Computed values

crystal, case, functional, remark, thermodynamic threshold energy at 0 K [eV]
gas-phase DEA of PH2(hmds) releasing the bis(trimethylsilyl)amide anion and neutral PH2, hmds: bis(trimethylsilyl)amido, PBE0-D3(BJ)//ωB97X-D3(BJ), not checked against measurements, 0.85
gas-phase ion-pair formation e⁻ + TeMe(OtBu) → Te(OtBu)⁺ + CH3⁻ + e⁻, -, B2GP-PLYP-D3(BJ)//ωB97X-D3(BJ), not checked against measurements, 10.05
gas-phase ion-pair formation e⁻ + CuCp(CO) → Cu(CO)⁺ + Cp⁻ + e⁻, -, CCSD(T)//ωB97X-D3(BJ), not checked against measurements, 8.96
gas-phase dissociative ionization e⁻ + MgCp(iPr) → Mg(iPr) + Cp⁺ + 2 e⁻, -, CCSD(T)//ωB97X-D3(BJ), not checked against measurements, 12.07
gas-phase dissociative electron attachment e⁻ + Si(tBu)F3 → Si(tBu)F2⁻ + F, -, CCSD(T)//ωB97X-D3(BJ), not checked against measurements, 5.30
gas-phase dissociative ionization e⁻ + SbCl2(NEtMe) → SbCl(NEtMe) + Cl⁺ + 2 e⁻, -, B2GP-PLYP-D3(BJ)//ωB97X-D3(BJ), not checked against measurements, 16.36
gas-phase ion-pair formation e⁻ + AlMe3(py) → AlMe3⁻ + pyridine⁺ + e⁻, py: pyridine, CCSD(T)//ωB97X-D3(BJ), not checked against measurements, 10.36
gas-phase dissociative ionization e⁻ + MnCp(CO)2(CNMe) → Mn(CO)2(CNMe) + Cp⁺ + 2 e⁻, CNMe: methyl isocyanide, ωB97M-V//ωB97X-D3(BJ), the double hybrid and the other functionals disagree, 12.70
the gas-phase dissociative ionization e⁻ + Co(tBu-dad)2 → Co(tBu-dad) + tBu-dad⁺ + 2 e⁻, "tBu-dad: 1,4-di-tert-butyl-1,4-diazabutadiene", r2SCAN-D4//ωB97X-D3(BJ), not checked against measurements; a ground state's spin is unsure, 11.62
gas-phase dissociative ionization e⁻ + SbCl3(NMe3) → SbCl3 + NMe3⁺ + 2 e⁻, -, r2SCAN-D4//ωB97X-D3(BJ), not checked against measurements, 8.09
gas-phase dissociative ionization e⁻ + Pt(allyl)2 → Pt(allyl) + allyl⁺ + 2 e⁻, -, CCSD(T)//ωB97X-D3(BJ), not checked against measurements, 12.19
gas-phase ion-pair formation e⁻ + SbCl2(OtBu) → SbCl2⁻ + OtBu⁺ (rearranged) + e⁻, -, CCSD(T)//ωB97X-D3(BJ), not checked against measurements; a ground state's spin is unsure, 7.29
the gas-phase dissociative ionization e⁻ + Cr(CO)4(PMe3) → Cr(CO)3(PMe3) + CO⁺ + 2 e⁻, -, r2SCAN-D4//ωB97X-D3(BJ), not checked against measurements, 15.82
the gas-phase ion-pair formation e⁻ + Mn(OH)(hfac) → Mn(OH)⁺ + hfac⁻ + e⁻, hfac: hexafluoroacetylacetonato, PBE0-D3(BJ)//ωB97X-D3(BJ), not checked against measurements, 8.10
electron-impact ion-pair formation from gas-phase AlCl(NiPr2) giving Al(NiPr2)⁺ and Cl⁻, -, CCSD(T)//ωB97X-D3(BJ), not checked against measurements, 7.27
gas-phase dissociative electron attachment e⁻ + Te(NHMe)(NEtMe) → Te(NHMe) + NEtMe⁻, -, PBE0-D3(BJ)//ωB97X-D3(BJ), not checked against measurements, 1.19
gas-phase dissociative ionization e⁻ + Ti(OMe)3(OSiMe3) → Ti(OMe)2(OSiMe3)⁺ + OCH3 + 2 e⁻, -, PBE0-D3(BJ)//ωB97X-D3(BJ), not checked against measurements, 10.43
gas-phase dissociative electron attachment e⁻ + Zr(OMe)4(NHMe2) → Zr(OMe)4⁻ + HNMe2, -, B2GP-PLYP-D3(BJ)//ωB97X-D3(BJ), not checked against measurements, 1.37
gas-phase ion-pair formation e⁻ + Sn(NMe2) → Sn⁻ + NMe2⁺ (rearranged) + e⁻, -, r2SCAN-D4//ωB97X-D3(BJ), not checked against measurements, 7.07
the gas-phase dissociative ionization e⁻ + AcOtBu → OtBu⁺ (rearranged) + CH3CO + 2 e⁻, parent molecule: tert-butyl acetate, CCSD(T)//ωB97X-D3(BJ), -, 10.17
gas-phase dissociative ionization e⁻ + PCl2(NEt2) → PCl2⁺ + NEt2 + 2 e⁻, -, CCSD(T)//ωB97X-D3(BJ), not checked against measurements, 11.74
gas-phase dissociative electron attachment e⁻ + S(OH)(OtBu) → S(OtBu)⁻ + OH, -, ωB97M-V//ωB97X-D3(BJ), not checked against measurements, 1.52
gas-phase dissociative ionization e⁻ + HfEt(NMe2)2 → HfEt(NMe2) + NMe2⁺ (rearranged) + 2 e⁻, -, B2GP-PLYP-D3(BJ)//ωB97X-D3(BJ), not checked against measurements; the spin-orbit correction may lower a closed shell slightly too much, 9.62
gas-phase dissociative electron attachment e⁻ + Zr(NHMe)(NMe2)3 → Zr(NMe2)3⁻ + NHMe, -, ωB97M-V//ωB97X-D3(BJ), not checked against measurements, 3.92
Cl atom elimination from WF4Cl2 upon gas-phase electron capture to leave the WF4Cl⁻ anion, -, CCSD(T)//ωB97X-D3(BJ), not checked against measurements; a large triples correction, 0.20
gas-phase ion-pair formation e⁻ + Co(C2Me2)(CO)2(NO) → Co(C2Me2)(CO)2⁺ + NO⁻ + e⁻, C2Me2: 2-butyne, PBE0-D3(BJ)//ωB97X-D3(BJ), not checked against measurements, 7.62
gas-phase ion-pair formation e⁻ + Ti(CH2tBu)Cl3 → TiCl3⁻ + CH2tBu⁺ (rearranged) + e⁻, -, r2SCAN-D4//ωB97X-D3(BJ), not checked against measurements, 6.83
gas-phase ion-pair formation e⁻ + Mo(CO)5(SMe2) → Mo(CO)4(SMe2)⁻ + CO⁺ + e⁻, -, r2SCAN-D4//ωB97X-D3(BJ), not checked against measurements, 14.06
gas-phase dissociative ionization e⁻ + W(vtms)(CO)4 → W(vtms)(CO)3⁺ + CO + 2 e⁻, vtms: vinyltrimethylsilane, ωB97M-V//ωB97X-D3(BJ), not checked against measurements; far from the other functionals, 8.30
gas-phase C6H6⁺ formation via e⁻ + Fe(C6H6)(C4H6) → Fe(C4H6) + C6H6⁺ + 2e⁻, ligand: butadiene, B2GP-PLYP-D3(BJ)//ωB97X-D3(BJ), not checked against measurements; the double hybrid and the other functionals disagree, 12.52
gas-phase NH3⁺ formation via e⁻ + ZrF4(NH3) → ZrF4 + NH3⁺ + 2e⁻, -, CCSD(T)//ωB97X-D3(BJ), not checked against measurements, 11.11
"dissociative electron ionisation of an isolated GeF4(PH3) molecule giving neutral GeF3(PH3), F⁺ and 2 outgoing electrons", -, CCSD(T)//ωB97X-D3(BJ), not checked against measurements, 22.56